First-principles data

compound & symmetry & case & functional & remark & result \\
\hline
Pt impurity at the (11-21) symmetric tilt boundary with [1-100] tilt axis in hexagonal close-packed Ru & - & one segregated atom for every 0.84 nm² of boundary & RPBE & only its sign in r2SCAN was checked against measurements & Rice-Wang change in the work of separation per solute atom (negative if embrittling) (solute at its most stable site on either fracture surface) -0.76 eV \\
amorphous In-Ga-Zn oxide (In:Ga:Zn = 3:2:1) & - & O atom (neighbours Ga at 1.85 Å (which has 4 O), Zn at 1.95 Å (4 O), In at 2.23 Å (5 O); 2.53 Å from the defect) at interstitial H (charge -1; as H on metal; nearest metals In at 1.8 Å, Zn at 2.1 Å, Ga at 2.7 Å, Zn at 3.1 Å and Ga at 3.5 Å) & LAK on r2SCAN geometries & such values missed their lab check; a learned potential made the glass; usually not the lowest form at this charge & quadrupole coupling C_Q of ¹⁷O 5.28 MHz; field-gradient asymmetry η 0.55 \\
Ruddlesden-Popper Sr5Ti4O13 with 2 Ba for Sr in 2 formula units & - & lowest arrangement found, stress-free, space group Cm, the ideal Ruddlesden-Popper cell's axes a ≤ b & r2SCAN+rVV10 & not checked against measurements; functionals disagree on whether it's polar; includes local shifts around the defects & mean polar displacement of Ti along a 0.024 Å; mean polar displacement of Ti along b 0.024 Å; mean polar displacement of Ti along c 0.005 Å \\
interstitial hydrogen in amorphous indium gallium oxide (In:Ga = 1:1) & - & sample-averaged value & r2SCAN + transition-state theory & a learned potential made the glass; the activation energy is too high, to judge by measurements & log10 of the defect's diffusivity in cm²/s (charge +1, at 100 °C) -18.7; log10 of the defect's diffusivity in cm²/s (charge +1, at 200 °C) -15.0; log10 of the defect's diffusivity in cm²/s (charge +1, at 300 °C) -12.7; log10 of the defect's diffusivity in cm²/s (charge +1, at 400 °C) -11.0 \\
the fourth transition state in the aqueous oxidation of the In-P bond of In(OH)2(H2O)-PH2 (a cluster model of InP) by H2O2 & - & 1 further explicit water, etchant at 1 mol/L, multistep oxidation; at this point: In-P breaks & B3LYP-D4/C-PCM & - & In-P distance (bond to the leaving group) 3.251 Å; magnitude of the imaginary frequency 55 cm-1 \\
OH-terminated α-cristobalite SiO$_{2}$(101) with 4.9 single Si-OH groups per nm² & - & band of the Si-O stretch of OH bonded to Hf and Si (one mode per cell) at the reacting site after the step Hf-O-H* + Hf(NMe2)4 → Hf-O-Hf(NMe2)3* + HNMe2 (earlier: HfCl4 binds at O-H and loses Cl as HCl, then H2O replaces the grafted group's Cl with OH, releasing HCl (three times)), 1.6 nm² supercell & rev-vdW-DF2 & such values missed their lab check in r2SCAN+rVV10; the product may have lower forms & harmonic wavenumber 828 cm-1 \\
a-GaZnO (Ga:Zn = 2:1) & - & O atom (bonded to 2 Ga and 1 Zn; 2.83 Å from the defect) at an O vacancy holding one H (charge +1; as H on metal; the missing O was bonded to 2 Ga and 1 Zn; nearest metals Ga at 1.6 Å, Zn at 2.4 Å, Ga at 2.4 Å, Ga at 3.1 Å and Ga at 3.1 Å) & LAK on r2SCAN geometries & such values missed their lab check; a learned potential made the glass & quadrupole coupling C_Q of ¹⁷O 5.58 MHz \\
exchange reaction WH$_{3}$Cl$_{2}$(g) + AlH$_{3}$(g) → WH$_{4}$Cl(g) + AlH$_{2}$Cl(g) & - & - & CCSD(T)//ωB97X-D3(BJ) & not checked against measurements; one step's saddle wasn't found in DFT; part of the path wasn't followed, so the barrier may be higher; strong spin-orbit coupling is left out; its basis overbinds saddles with such heavy atoms, so the barrier is probably too low & transition-state enthalpy at 298 K (relative to the separated reactants, doublet path, step 1 of 2) -139.2 kJ/mol \\
near-interfacial Cl_i defect in an a-SiO$_{2}$/a-InGaZnO$_{4}$ stack & - & distance to interface 2 = 0.1 Å, in a-InGaZnO$_{4}$, CN(O) = 1 at q = +1, CN(In) = 1 and CN(Si) = 1 at q = -1 & TASK & one site in one model; the glass itself may hold the carrier; the same calculation in HSE06 missed its lab check & transition level above valence band of amorphous InGaZnO4 (+1/-1) 0.44 eV \\
bare 4H-SiC(11-20) & - & C atom (in C5H7O2; bonded to O and 3 C; one of 2 alike) of reacted acetylacetone (enol) (split into C5H7O2 (on C and Si) and H (on C)), coverage 0.93 per nm² & r2SCAN on r2SCAN+rVV10 geometries & other products may be lower & Bader charge of C (ground state) 0.47 e; Bader charge of C (with the core hole, counting its charge) -0.54 e; adsorbate's gain of Bader electrons with the core hole (which overstates the charge transfer) 0.31; range of the initial-state C 1s shifts over the like atoms (highest less lowest) 0.20 eV \\
bare tetragonal SrTiO3(001), SrO-ended & - & ordered monolayer of the phosphonic acid C8H19O3P (R-PO(OH)2 → RPO3H* + H*, R = octyl, H* on a surface anion), grafting density 2.2 molecules/nm², 2 per simulation cell & r2SCAN+rVV10 on rev-vdW-DF2 geometries & this kind of calculation missed its lab check; such changes were mostly too negative; protons moved, so the layer isn't quite the equation's product; includes a rearrangement of the surface & change in work function on coating (the step in the vacuum level, with no band bending) 2.22 eV \\
monoclinic zirconium(IV) oxide & - & Sc-Cl pair (Sc$_{Zr}$–Cl$_{O}$), charge +1, spin 1/2, on the O site with 3 Zr at a mean 2.09 Å, about C1 symmetry, nucleus: Cl with 3 O at 2.40 to 2.73 Å, 1 Sc at 2.41 Å and 3 Zr at 2.54 to 3.09 Å, part of the defect, 2.4 Å from the atom with the most spin & HSE & this charge is never the stable one; the isotropic part lacks core polarization; in a test radical the isotropic part was over 25% off the all-electron value & principal ³⁵Cl hyperfine value (smallest in size) 43.3 MHz; principal ³⁵Cl hyperfine value (middle in size) 43.4 MHz; principal ³⁵Cl hyperfine value (largest in size) 112 MHz \\
gaseous Mo(CO)4(py) & - & name: tetracarbonyl(pyridine)molybdenum & binary-encounter-Bethe (BEB) theory on G0W0 levels//ωB97X-D3(BJ) & not checked against measurements & total electron-impact ionization cross section at 50 eV 30.0 Å²; total electron-impact ionization cross section at 70 eV 32.2 Å²; total electron-impact ionization cross section at 100 eV 31.9 Å²; total electron-impact ionization cross section at 200 eV 26.0 Å²; total electron-impact ionization cross section at 500 eV 15.7 Å²; total electron-impact ionization cross section at 1000 eV 9.60 Å² \\
Si(110)/SiO$_{2}$/HfO$_{2}$ system & - & Si dangling bond (backed by three Si, a centre of the Pb family) with added H near the interface, 0.9 Å inside the Si from interface 1, where its top (110) surface meets SiO$_{2}$ & r²SCAN & one site in one model; a lower structure may be missing; the same calculation in HSE06 missed its lab check & passivation reaction energy (negative if exothermic) exchanging atoms with H2 molecules (Fermi level at mid-gap of Si) -0.68 eV \\
perovskite-type BaZrO$_{3}$ incorporating 2 H in the interstices and 1 vacancy on the Ba sublattice per 8 formula units & - & lowest-energy arrangement found, fully relaxed cell, space group Pmm2, pseudocubic a ≤ b ≤ c, monodomain at 0 K, strain held fixed & r2SCAN+rVV10 with PBEsol's Born charges and ε∞ & this method missed its lab check & mean static permittivity 36.0; static permittivity along a 39.1; static permittivity along b 33.3; static permittivity along c 35.7 \\
C & Fd-3m & S on C's site next to Si on C's site, charge -1, spin 1/2, about Cs symmetry, nucleus: C with 3 C at 1.50 Å and 1 S at 1.97 Å, with the most spin & HSE & - & isotropic ¹³C hyperfine coupling a 207 MHz; axial ¹³C hyperfine coupling b (A∥ = a + 2b) 40.2 MHz; net spin on the atom (in its Voronoi cell) 0.345 electrons; net s spin on the atom (in its PAW sphere) 0.034 electrons; net p spin on the atom (in its PAW sphere) 0.220 electrons \\
amorphous multicomponent oxide with In, Ga and Zn cations in a mole ratio of 3:1:1 & - & In atom (bonded to 4 O and 1 H; to 6 O without the defect; 1.86 Å from the defect) at interstitial H (charge -1; as H on metal; nearest metals Zn at 1.6 Å, In at 1.9 Å, In at 3.0 Å, In at 3.4 Å and In at 3.5 Å) & r²SCAN & not checked against measurements; a learned potential made the glass; usually not the lowest form at this charge; without the cell's charged background, about 0.2 eV higher per unit of positive charge; with the core hole its sign may differ & initial-state In 1s binding-energy shift (relative to its element's mean in the defect-free film) 0.40 eV; initial-state In 1s binding-energy shift (relative to the same atom without the defect) 0.07 eV \\
the reaction AlH2Cl* → AlHCl* + H* on Al-terminated D023-ZrAl3(110) & - & - & rev-vdW-DF2 & this method missed its lab check & activation barrier from the adsorbed reactant 0.35 eV; energy of the transition state relative to the gas-phase reactant -1.79 eV \\
a-InZnO (In:Zn = 2:1) & - & O atom (bonded to 4 In; 2.91 Å from the defect) at an O vacancy (charge +2; the missing O was bonded to 3 In; nearest metals In at 2.0 Å, In at 2.3 Å, Zn at 3.3 Å, In at 3.3 Å and In at 3.6 Å) & LAK on r2SCAN geometries & such values missed their lab check; a learned potential made the glass; the structure isn't a minimum in HSE06; includes a lasting rearrangement of the glass & quadrupole coupling C_Q of ¹⁷O 1.99 MHz \\
aluminium (Al) & Fm-3m, cubic & random substitution of aluminum by palladium, 2.9 defects per 100 lattice sites & GGA-PBEsol & - & root-mean-square displacement of the atoms from their lattice sites 0.04 Å; largest principal strain against the perfect crystal at equal volume (in any cell, uncertain by up to 2 points) 0.5 % \\
gas-phase ligand exchange Ir(hfac)(CO)2 + SiH2Cl2 → IrCl(CO)2 + SiH2ClOC(CF3)(CHC(CF3)(O)) & - & hfac: hexafluoroacetylacetonate & transition-state theory with Eckart tunneling on ωB97M-V//ωB97X-D3(BJ) & not checked against measurements & log10 of the rate constant in cm³ molecule⁻¹ s⁻¹ (100 °C, high-pressure limit) -28.6; log10 of the rate constant in cm³ molecule⁻¹ s⁻¹ (200 °C, high-pressure limit) -25.9; log10 of the rate constant in cm³ molecule⁻¹ s⁻¹ (300 °C, high-pressure limit) -24.1; log10 of the rate constant in cm³ molecule⁻¹ s⁻¹ (400 °C, high-pressure limit) -22.8 \\
amorphous In-Ga-Zn oxide (In:Ga:Zn = 1:1:2) & - & Ga atom (bonded to 4 O; 3.63 Å from the defect) at interstitial H (charge -1; as H on metal; nearest metals Zn at 1.7 Å, In at 2.0 Å, In at 2.8 Å, Zn at 3.1 Å and Ga at 3.4 Å) & HSE06 on r2SCAN geometries & such values missed their lab check; a learned potential made the glass; usually not the lowest form at this charge & quadrupole coupling C_Q of ⁷¹Ga 18.3 MHz \\
hydroxylated wurtzite ZnO(0001) (5.6 bridging OH/nm²) & - & surface Zn atom (bonded to H and 3 O; 1.0 Å below the adsorbate-free surface's top heavy atom) beside reacted SiHMe3 (split into C3H9Si (on O) and H (on Zn)), at a coverage of 0.92/nm² & PBEsol ΔSCF on r2SCAN+rVV10 geometries & its lab check passed, but had no case like this; the slab has an unscreened polarization field; the slab's own field lowers the top's lines by roughly 0.2 eV against the substrate's; its calibration, in a metal, may not carry over; other products may be lower & core-level Zn 2p3/2 binding energy (from the vacuum level of the adsorbate-free surface, calibrated to one measured line) 1024.02 eV \\
amorphous GeS2 & - & one triplet O2 molecule & transition-state theory on rev-vdW-DF2 on r2SCAN+rVV10 geometries & not checked against measurements; a learned potential made the glass; the search can miss sites where the gas takes an electron or reacts; uncertain by an order of magnitude or more; a real film may be far more permeable; in some cells one of the path's saddles is unconfirmed, so the barrier may be too low, or the top is approximate, as no saddle converged & log10 of the permeability in mol/(m s Pa) (dilute gas, 25 °C, median over 5 cells) -21.5; log10 of the permeability in mol/(m s Pa) (dilute gas, 200 °C, median over 5 cells) -19.0; log10 of the permeability in mol/(m s Pa) (dilute gas, 400 °C, median over 5 cells) -17.6 \\
baddeleyite-type hafnium(IV) oxide & - & Ca-for-Hf substitution, charge -1, spin 1/2, about C1 symmetry, nucleus: Hf with 7 O at 2.05 to 2.24 Å, 3.84 Å from the atom with the most spin & HSE & this charge is never the stable one & net spin on the atom (in its Voronoi cell) -0.001 electrons; net d spin on the atom (in its PAW sphere) -0.001 electrons \\
InGaZnO4 (R3m) with Sc on 11.1% of the Zn sites (1.4×10²¹ cm⁻³) & - & crystal with Ga and Zn in separate layers, periodic array of neutral dopants, at the undoped r2SCAN lattice, no spin-orbit coupling & r²SCAN & the same calculation in HSE06 missed its lab check & rise of the absorption edge (undoped host with as many electrons in rigid bands) 1.350 eV; optical effective mass (undoped host with as many electrons in rigid bands) 0.467 m_e; unscreened plasma energy (undoped host with as many electrons in rigid bands) 2.01 eV \\
Al-terminated Ni$_{2}$Al$_{3}$(10-11) with an adlayer of CH & - & 1.21 nm² surface supercell & r2SCAN+rVV10//rev-vdW-DF2 & not checked against measurements; lies above a mixture of thinner and denser layers in rev-vdW-DF2 & mean formation energy per adsorbate (9.1 per nm², against CH4(g) and H2(g)) 1.14 eV \\
palladium monosilicide (PdSi) & Pnma, orthorhombic & decohesion between adjacent (101) planes, MnP-type, b < a < c, cleaved between atomic layers 0.85 Å apart, both faces Si-terminated & PBEsol on rescaled r2SCAN geometries & not checked against measurements & relaxed work of separation (both faces together, in the 1×1 cell) 2.92 J/m²; rigid work of separation (both faces together, unrelaxed) 3.46 J/m²; peak traction (in rigid separation, estimated at r2SCAN's peak opening) 26.2 GPa \\
silicon (100) surface, initially bare with p(2×2) buckled dimers, with 5.1 × 10¹⁴ I atoms/cm² adsorbed & - & removal of one surface atom as SiI2(g), surface unit cell of 1.18 nm² & HSE06//r2SCAN+rVV10 & not checked against measurements; an upper bound & removal energy (at the easiest site found, with any ligands taken from the surface) 4.94 eV \\
amorphous Al2O3 & - & one triplet O2 molecule, at one cell's bottleneck, centred 1.63 Å from the nearest atom of the undisturbed glass, closest contact O to Al 2.02 Å & r2SCAN+rVV10 & not checked against measurements; a learned potential made the glass; bonds of the glass change; the search can miss sites where the gas takes an electron or reacts; for the intact gas, which may also react with the glass; what the saddle joins is unconfirmed; the gas is partly an ion, which semilocal DFT favours; some of the gas's spin passes to the glass; the barrier is only a lower bound for its path; a lower path may be missing; the top is approximate, as no saddle converged & barrier to permeation (highest point of the easiest path through the glass, relative to the free gas) 4.30 eV; barrier to diffusion (highest point of the easiest path through the glass, relative to the lowest site) 3.91 eV; zero-point correction to the barrier to permeation 0.07 eV \\
SiH3SiHSiH3 adsorbed on Si-terminated PtSi(011) (axes b < a < c) precovered with 3.8 CH2CHCH2 per nm² & - & 1.58 nm² surface supercell & RPBE//rev-vdW-DF2 & the same calculation in rev-vdW-DF2 missed its lab check on clean surfaces & formation energy (against SiH4(g) and H2(g)) 0.79 eV; change in adsorption energy from the clean surface (positive if weaker) 1.15 eV \\
the gas-phase dissociative ionization e⁻ + Nb(tBu)Cl4 → NbCl4 + tBu⁺ + 2 e⁻ & - & - & r2SCAN-D4//ωB97X-D3(BJ) & not checked against measurements & thermochemical threshold energy at 0 K 7.89 eV \\